Calculated properties

MgCd2Te3 (magnesium cadmium telluride) (Cc), +1% uniaxial strain parallel to [010]
functional: r2SCAN meta-GGA
V/N: 34.8 Å³ per atom